Simulation summary

Calculations on the elementary step CCO* + * → C2* + O* on Co(0001) with rev-vdW-DF2 yield a breaking C-O bond distance at the TS of 1.77 Å, a magnitude of the TS imaginary frequency with the slab atoms held fixed of 495 1/cm, a net atomic Bader charges summed over the adsorbate in the transition state of -1.48 e and a zero-point energy contribution to the forward activation barrier of -0.09 eV.

With rev-vdW-DF2, we obtain for the reaction COH* → OH* + C* on Ni(111) a breaking C-O bond distance at the TS of 1.96 Å, a magnitude of the TS imaginary frequency with the slab atoms held fixed of 310 1/cm, a net atomic Bader charges summed over the adsorbate in the transition state of -0.71 e and a zero-point energy contribution to the forward activation barrier of -0.05 eV.

Calculations on the reaction CH3O* → CH3* + O* on Al-terminated γ-TiAl(110) with rev-vdW-DF2 (remark: the program warned about an electronic state) yield a breaking C-O bond distance at the TS of 1.94 Å, a magnitude of the TS imaginary frequency with the slab atoms held fixed of 449 1/cm, a net atomic Bader charges summed over the adsorbate in the transition state of -1.31 e and a zero-point energy contribution to the forward activation barrier of -0.14 eV.

With rev-vdW-DF2, we obtain for the dissociation of adsorbed CH3C(O)2CHC(CH3)O into adsorbed acetylacetonate and adsorbed O on Ru(0001) (acac: acetylacetonate) a breaking C-O bond distance at the TS of 1.71 Å, a magnitude of the TS imaginary frequency with the slab atoms held fixed of 313 1/cm, a net atomic Bader charges summed over the adsorbate in the transition state of -1.38 e and a zero-point energy contribution to the forward activation barrier of -0.03 eV.

Calculations on CH3C(CH)O(ads) → CH3CCH(ads) + O(ads) on NiSi(111) with mixed Ni/Si termination with rev-vdW-DF2 yield a breaking C-O bond distance at the TS of 1.81 Å, a magnitude of the TS imaginary frequency with the slab atoms held fixed of 375 1/cm, a net atomic Bader charges summed over the adsorbate in the transition state of -2.49 e and a zero-point energy contribution to the forward activation barrier of -0.06 eV.

Calculations on the reaction CO* → C* + O* on Si-terminated IrSi(011) (axes b < a < c) with rev-vdW-DF2 yield a breaking C-O bond distance at the TS of 2.24 Å, a magnitude of the TS imaginary frequency with the slab atoms held fixed of 233 1/cm, a net atomic Bader charges summed over the adsorbate in the transition state of -1.45 e and a zero-point energy contribution to the forward activation barrier of -0.07 eV.

Calculations on the reaction COH* → OH* + C* on Si-terminated tetragonal MoSi2(112) with rev-vdW-DF2 yield a breaking C-O bond distance at the TS of 1.73 Å, a magnitude of the TS imaginary frequency with the slab atoms held fixed of 352 1/cm, a net atomic Bader charges summed over the adsorbate in the transition state of -1.99 e and a zero-point energy contribution to the forward activation barrier of -0.05 eV.

Calculations on the elementary step CH3O* + * → CH3* + O* on Rh(211) with rev-vdW-DF2 yield a breaking C-O bond distance at the TS of 1.88 Å, a magnitude of the TS imaginary frequency with the slab atoms held fixed of 577 1/cm, a net atomic Bader charges summed over the adsorbate in the transition state of -0.48 e and a zero-point energy contribution to the forward activation barrier of -0.10 eV.